| Formula | Space group | Method | Result |
|---|---|---|---|
| melilite-type Ca2BeSi2O7 | - | r²SCAN | average on-site harmonic force constant for calcium 126 N/m; average on-site harmonic force constant for beryllium 242 N/m; average on-site harmonic force constant for silicon 765 N/m; average on-site harmonic force constant for oxygen 314 N/m |
| Al2Mo3O12 | Pbcn | r²SCAN | average on-site harmonic force constant for aluminum 276 N/m; average on-site harmonic force constant for molybdenum 1021 N/m; average on-site harmonic force constant for oxygen 298 N/m |
| Sr2Mn3(HPO4)2(PO4)2 | P21/c | r²SCAN+U | average on-site harmonic force constant for strontium 95 N/m; average on-site harmonic force constant for manganese 137 N/m; average on-site harmonic force constant for hydrogen 173 N/m; average on-site harmonic force constant for phosphorus 1023 N/m; average on-site harmonic force constant for oxygen 345 N/m |
| SrVO3 | I4/mcm | r²SCAN+U | average on-site harmonic force constant for strontium 101 N/m; average on-site harmonic force constant for vanadium 326 N/m; average on-site harmonic force constant for oxygen 169 N/m |
| BaIr2O6 | P-31m | r²SCAN | average on-site harmonic force constant for barium 62 N/m; average on-site harmonic force constant for iridium 663 N/m; average on-site harmonic force constant for oxygen 210 N/m |
| SrCu2O4 | I41/a | r²SCAN | average on-site harmonic force constant for strontium 126 N/m; average on-site harmonic force constant for copper 394 N/m; average on-site harmonic force constant for oxygen 216 N/m |
| AsP | R-3m | r²SCAN+rVV10 | average on-site harmonic force constant for arsenic 143 N/m; average on-site harmonic force constant for phosphorus 146 N/m |
| DyCo(CN)6·4H2O | Cmcm | r²SCAN+rVV10 | average on-site harmonic force constant for dysprosium 254 N/m; average on-site harmonic force constant for cobalt 625 N/m; average on-site harmonic force constant for carbon 758 N/m; average on-site harmonic force constant for oxygen 580 N/m; average on-site harmonic force constant for nitrogen 665 N/m; average on-site harmonic force constant for hydrogen 273 N/m |
| Ca4Hf4O11 | Pm | r²SCAN | average on-site harmonic force constant for calcium 111 N/m; average on-site harmonic force constant for hafnium 352 N/m; average on-site harmonic force constant for oxygen 181 N/m |
| ordered BaSe0.25S0.75 | P2/m | r²SCAN+rVV10 | average on-site harmonic force constant for barium 75 N/m; average on-site harmonic force constant for selenium 70 N/m; average on-site harmonic force constant for sulfur 62 N/m |
| BaGeSe3 | Cmce | r²SCAN+rVV10 | average on-site harmonic force constant for barium 45 N/m; average on-site harmonic force constant for germanium 214 N/m; average on-site harmonic force constant for selenium 103 N/m |
| K6IBr5 | C2/m | r²SCAN+rVV10 | average on-site harmonic force constant for potassium 31 N/m; average on-site harmonic force constant for iodine 37 N/m; average on-site harmonic force constant for bromine 30 N/m |
| NaBa4Sb3O12 | Im-3m | r²SCAN | average on-site harmonic force constant for sodium 90 N/m; average on-site harmonic force constant for barium 102 N/m; average on-site harmonic force constant for antimony 551 N/m; average on-site harmonic force constant for oxygen 178 N/m |
| Na2Ba2B10O17(OH)2 | C2 | r²SCAN | average on-site harmonic force constant for sodium 38 N/m; average on-site harmonic force constant for barium 116 N/m; average on-site harmonic force constant for hydrogen 244 N/m; average on-site harmonic force constant for boron 577 N/m; average on-site harmonic force constant for oxygen 420 N/m |
| VRhAs | Pnma | r²SCAN | average on-site harmonic force constant for vanadium 118 N/m; average on-site harmonic force constant for rhodium 201 N/m; average on-site harmonic force constant for arsenic 216 N/m |
| MgFeTeO6 | P312 | r²SCAN+U | average on-site harmonic force constant for magnesium 97 N/m; average on-site harmonic force constant for iron 397 N/m; average on-site harmonic force constant for tellurium 698 N/m; average on-site harmonic force constant for oxygen 232 N/m |
| ZnC2O4N4H6 | Pc | r²SCAN+rVV10 | average on-site harmonic force constant for zinc 173 N/m; average on-site harmonic force constant for carbon 919 N/m; average on-site harmonic force constant for oxygen 411 N/m; average on-site harmonic force constant for nitrogen 787 N/m; average on-site harmonic force constant for hydrogen 266 N/m |
| GdMnGe2O7 | Cmme | r²SCAN+U | average on-site harmonic force constant for gadolinium 238 N/m; average on-site harmonic force constant for manganese 313 N/m; average on-site harmonic force constant for germanium 525 N/m; average on-site harmonic force constant for oxygen 254 N/m |
| Rb2V3O8 | P4bm | r²SCAN+U | average on-site harmonic force constant for rubidium 34 N/m; average on-site harmonic force constant for vanadium 718 N/m; average on-site harmonic force constant for oxygen 252 N/m |
| Sn4As3 | R-3m | r²SCAN+rVV10 | average on-site harmonic force constant for tin 68 N/m; average on-site harmonic force constant for arsenic 81 N/m |
| Na2HPO3 | P21/c | r²SCAN | average on-site harmonic force constant for sodium 54 N/m; average on-site harmonic force constant for hydrogen 152 N/m; average on-site harmonic force constant for phosphorus 991 N/m; average on-site harmonic force constant for oxygen 322 N/m |
| TlAlSiO4 | Pnma | r²SCAN | average on-site harmonic force constant for thallium 31 N/m; average on-site harmonic force constant for aluminum 470 N/m; average on-site harmonic force constant for silicon 759 N/m; average on-site harmonic force constant for oxygen 339 N/m |
| Cr2F5 | C2/c | r²SCAN+U | average on-site harmonic force constant for chromium 340 N/m; average on-site harmonic force constant for fluorine 142 N/m |
| Sc2S3 | R-3 | r²SCAN | average on-site harmonic force constant for scandium 135 N/m; average on-site harmonic force constant for sulfur 117 N/m |